Calculated properties

- hydrogen interstitial (H_i) in low-density amorphous InGaZnO4, density 4.75 g/cc, simulation cell of 168 atoms, sample ID 1: DD-PBE0 (remark: a learned potential made the glass; not checked against measurements) transition level below conduction band (+1/-1, between each charge's most stable site, counting only the hydride at -1) 0.13 eV, transition level below conduction band (+1/-1, between each charge's most stable site) 0.35 eV
- Lu-substituted AlN in the zinc blende structure, with a Lu cation site fraction of 33.3%, zero stress, one Al32Lu16N48 special quasirandom structure (SQS): r2SCAN+rVV10 (remark: not checked against measurements) energy relative to the wurtzite phase 97.5 meV per formula unit
- an O vacancy in amorphous In-Ga-Zn oxide (In:Ga:Zn = 1:3:6), 154-atom sample no. 8: r2SCAN + transition-state theory (remark: a learned potential made the glass; not checked against measurements) activation energy of the defect's diffusivity (charge +2, 100 to 400 °C) 1.07 eV, log10 of the diffusivity's Arrhenius prefactor in cm²/s (charge +2, 100 to 400 °C) -2.0
- Hf0.5Zr0.5O2 (polar orthorhombic Pca2₁) doped with Y on 6.25% of the cation sublattice and charge-balanced by vacancies on 1.56% of O sites, (111) film with εxx = εyy = -3% in the film plane, one Hf15Zr15Y2O63 SQS supercell, homogeneous reversal via space group Pbcm, O atoms traversing the cation planes: HSE06 on r2SCAN+rVV10 geometries calculated band gap (at the transition state) 4.75 eV
- zinc-blende SiGe (space group F-43m), Hf migration by the interstitial mechanism, an ordered alloy, path: the lowest for long-range travel, charge 0: GGA-PBEsol (remark: a change of spin could lower the barrier; not checked against measurements) lowest principal value of the saddle's elastic dipole less the ground state's orientation average (positive if it expands the crystal) -0.5 eV, middle principal value of the saddle's elastic dipole less the ground state's orientation average (positive if it expands the crystal) 5.2 eV, highest principal value of the saddle's elastic dipole less the ground state's orientation average (positive if it expands the crystal) 14.4 eV
- Zn0.67Mg0.33O (wurtzite), In content 8.33% of cation sites, compensating cation vacancies 4.17% of cation sites, zero stress, one Zn26Mg16In4O48 special quasirandom structure (SQS): LDA (remark: not checked against measurements) electromechanical coupling kt² 36.0 %
- clean W(110) single-crystal surface, ordered monolayer of the carboxylic acid C13H26O2 (R-COOH → RCOO* + ½ H2, R = dodecyl), 4.72 molecules/nm², 1 per cell: r2SCAN+rVV10 on rev-vdW-DF2 geometries (remark: this kind of calculation missed its lab check; such changes were mostly too negative) change in work function on coating -2.37 eV
- beta-silicon nitride (space group P6_3/m, No. 176), Ta substituting for Si, direction-averaged, q = +1, n_def = 1e20 cm⁻³, carrier-phonon scattering not included: r2SCAN + T-matrix and Boltzmann transport (remark: this method missed its lab check on dopants that give free carriers; the defect's scattering is probably a little low; this method makes the pure crystal's conductivity far too high) lattice thermal conductivity at 200 K 74.1 W/(m K), lattice thermal conductivity at 400 K 50.2 W/(m K), lattice thermal conductivity at 600 K 38.2 W/(m K)
- bare Cu(111), ethanol adsorbed, 0.88 nm² cell, gas at 10 Pa: transition-state theory on optB88-vdW//r2SCAN+rVV10 (remark: not checked against measurements) log10 of the equilibrium fractional coverage by the intact molecule, ignoring reactions (250 °C) -7.1
- SrTiO3 in the perovskite structure with 1 Zn and 2 La substituting for Ti and Sr, respectively, per 4 f.u., most stable of the configurations tested, unstressed, P1 space group: r2SCAN+rVV10 (remark: not checked against measurements) mean bond length of Sr 2.705 Å, shortest bond of Sr 2.499 Å, effective coordination number of Sr 9.7, largest displacement of Sr from its ideal site 0.07 Å, mean bond length of La 2.602 Å, shortest bond of La 2.403 Å
- rutile cell of 8 TiO2 formula units in which 1 Al and 1 Ta occupy Ti sites, lowest-energy configuration found, (001) film under 0% biaxial strain, space group Cm, ideal rutile axes with a ≤ b, single domain at 0 K and constant strain: GGA-PBEsol (remark: the same calculation in r2SCAN+rVV10 missed its lab check; the cell is polar, so this may be a frozen ferroelectric's response; r2SCAN+rVV10 missed a lab check of how strain shifts anatase's soft mode; undoped rutile TiO2 comes out much too soft) polarization induced by 1 MV/cm (normal to the film, in the softer sense) 9.66 μC/cm², energy density stored at 1 MV/cm (normal to the film, in the softer sense) 4.84 J/cm³
- alpha-beryllia, H interstitial, charge -1, atom: Be with 4 O at 1.58 to 1.67 Å, 3.2 Å from the defect: r²SCAN Bader charge of Be (ground state) 1.72 e, change in the Bader charge of Be (from the perfect crystal) 0.00 e